Within r2SCAN, Sc substituting for Ti (15-fold site) in Ti7Nb3Si6 in P-62m, No. 189 (1-in-14 replacement) is found to have a density of states within about 0.4 eV of the Fermi energy of 0.741 states/eV per atom.
Within revPBE, Sr3ZrTiRuO9 in P3m1, No. 156 is found to have a density of states within about 0.4 eV of the Fermi energy of 0.197 states/eV per atom, a degree of spin polarisation around EF of -64.13 % and a highest spin moment of any atom of 1.329 μB.
Within PBE, CuAlSnO4 in Imma, No. 74 (remark: doubtful) is found to have a density of states within about 0.4 eV of the Fermi energy of 0.236 states/eV per atom and a degree of spin polarisation around EF of -39.98 %.
VTaC2 in R-3m, No. 166 was studied in WC, where its density of states within about 0.4 eV of the Fermi energy equals 0.403 states/eV per atom.
NbMoS2Se2 in P-6m2 was studied in optB88-vdW (remark: doubtful), where its density of states within about 0.4 eV of the Fermi energy equals 0.427 states/eV per atom.
Within PBE, neutral C in an interstitial position in WCo3 in Pm-3m, No. 221 (supercell of 32 atoms) is found to have a density of states within about 0.4 eV of the Fermi energy of 0.795 states/eV per atom, a degree of spin polarisation around EF of -2.81 % and a highest spin moment of any atom of 0.093 μB.
Within r2SCAN, WTi3O8 in Cmmm, No. 65 (remark: doubtful) is found to have a density of states within about 0.4 eV of the Fermi energy of 0.390 states/eV per atom and a degree of spin polarisation around EF of 59.83 %.
Within GFN1-xTB (tight binding), BC8 germanium is found to have a density of states within about 0.4 eV of the Fermi energy of 0.213 states/eV per atom.